Computed values

| compound | space group | system | theory | remark | result |
|---|---|---|---|---|---|
| Mo₂NbW₅ | C2/m | neutral missing W atom (VW) (next to 2 Mo, 1 Nb and 5 W), 24-atom host supercell | DFT-r2SCAN | - | mean outward shift of the defect site's first shell of neighbours -0.019 Å; largest shift of a host atom 0.076 Å |
| CuSbS2 | P-1 | neutral S vacancy (4-fold site), 32-atom cell | DFT-r2SCAN | - | mean outward shift of the defect site's first shell of neighbours -0.027 Å; largest shift of a host atom 0.671 Å |
| IrPt₇ | Fm-3m | neutral missing Pt atom (VPt) (next to 12 Pt), 32-atom host supercell | DFT-r2SCAN | - | mean outward shift of the defect site's first shell of neighbours -0.072 Å; largest shift of a host atom 0.072 Å |
| HfS₃SnTe | Cm | neutral missing S atom (VS) (site 6 of 6), 24-atom host supercell | r2SCAN+D3(BJ) | - | mean outward shift of the defect site's first shell of neighbours 0.056 Å; largest shift of a host atom 0.129 Å |
| MoS₃TeW | R3m | neutral Te on the Mo site (TeMo), 54-atom host supercell | r2SCAN+D3(BJ) | - | mean outward shift of the defect site's first shell of neighbours 0.202 Å; largest shift of a host atom 0.329 Å |
| Mo₂NbS₁₀Ti₂ | Cm | neutral missing Ti atom (VTi) (site 2 of 2), 30-atom host supercell | r2SCAN+D3(BJ) | doubtful: the cell, or its vacuum, may be too small for this result | mean outward shift of the defect site's first shell of neighbours 0.169 Å; largest shift of a host atom 0.652 Å |
| CsAlH2 | Cmcm | neutral Cs vacancy, 64-atom cell | DFT-r2SCAN | - | mean outward shift of the defect site's first shell of neighbours 0.050 Å; largest shift of a host atom 0.257 Å |
| Pt₂Se₂Y₇ | Imm2 | neutral missing Y atom (VY) (next to 2 Pt and 2 Se), 33-atom host supercell | DFT-r2SCAN | - | mean outward shift of the defect site's first shell of neighbours 0.113 Å; largest shift of a host atom 0.223 Å |
| Mg₄Pd₃ | R-3 | neutral missing Mg atom (VMg) (next to 2 Mg and 6 Pd), 28-atom host supercell | DFT-r2SCAN | - | mean outward shift of the defect site's first shell of neighbours -0.310 Å; largest shift of a host atom 2.466 Å |
| AlCo₈Nb₃ | P3m1 | neutral Co on the Nb site (CoNb) (next to 1 Al, 12 Co and 3 Nb), 36-atom host supercell | DFT-PBEsol | - | mean outward shift of the defect site's first shell of neighbours -0.047 Å; largest shift of a host atom 0.246 Å |
| Pt₂S₄Se₂Sn | P3m1 | neutral Se on the Sn site (SeSn), 36-atom host supercell | HSE06+D3 | - | mean outward shift of the defect site's first shell of neighbours -0.023 Å; largest shift of a host atom 0.063 Å |
| La2PdZn4Ga3 | P-4m2 | neutral La vacancy, 30-atom cell | DFT-r2SCAN | - | mean outward shift of the defect site's first shell of neighbours -0.021 Å; largest shift of a host atom 0.252 Å |
| IrSiTa | Pnma | neutral missing Ta atom (VTa), 24-atom host supercell | DFT-r2SCAN | doubtful: the result may have an error that comes from the set-up or the analysis | mean outward shift of the defect site's first shell of neighbours -0.017 Å |
| Sc4IrPt2Zn | R-3m | neutral Sc vacancy (8-fold site), 32-atom cell | DFT-r2SCAN | - | mean outward shift of the defect site's first shell of neighbours -0.416 Å; largest shift of a host atom 1.130 Å |
| Ba2La2NiTe2O12 | R-3 | neutral La-on-Te antisite, 38-atom cell | DFT-r2SCAN | - | mean outward shift of the defect site's first shell of neighbours 0.309 Å; largest shift of a host atom 0.358 Å |
| TiFePd4 | Cmmm | neutral Pd vacancy (site 1 of 2), 36-atom cell | DFT-r2SCAN | doubtful | mean outward shift of the defect site's first shell of neighbours -0.028 Å; largest shift of a host atom 0.056 Å |
| AlGaSb₂ | C222 | neutral Sb on the Ga site (SbGa) (site 1 of 2), 24-atom host supercell | DFT-r2SCAN | - | mean outward shift of the defect site's first shell of neighbours 0.258 Å; largest shift of a host atom 0.332 Å |
| Co₂NiPt | P4/mmm | neutral missing Pt atom (VPt), 32-atom host supercell | DFT-r2SCAN | - | mean outward shift of the defect site's first shell of neighbours -0.069 Å; largest shift of a host atom 0.073 Å |
| Al₃CuNi | R3m | neutral missing Al atom (VAl) (next to 6 Al, 3 Cu and 3 Ni), 35-atom host supercell | DFT-r2SCAN | - | mean outward shift of the defect site's first shell of neighbours -0.007 Å; largest shift of a host atom 0.058 Å |
| La₆PtZn₅ | C2/m | neutral Pt on the Zn site (PtZn) (next to 8 La), 36-atom host supercell | DFT-r2SCAN | - | mean outward shift of the defect site's first shell of neighbours -0.079 Å; largest shift of a host atom 0.195 Å |
| Al₂As₂InN | I-4m2 | neutral missing N atom (VN), 30-atom host supercell | DFT-r2SCAN | - | mean outward shift of the defect site's first shell of neighbours 0.243 Å; largest shift of a host atom 0.285 Å |
| MgTiCu4 | P4/mmm | neutral Ti vacancy, 24-atom cell | DFT-r2SCAN | - | mean outward shift of the defect site's first shell of neighbours -0.145 Å; largest shift of a host atom 0.212 Å |
| Ir₂MgTa | P4/mmm | neutral missing Ta atom (VTa), 32-atom host supercell | DFT-r2SCAN | - | mean outward shift of the defect site's first shell of neighbours -0.073 Å; largest shift of a host atom 0.269 Å |
| CsNa₂RbSe₂ | P4mm | neutral missing Rb atom (VRb), 24-atom host supercell | DFT-r2SCAN | - | mean outward shift of the defect site's first shell of neighbours 0.000 Å; largest shift of a host atom 0.187 Å |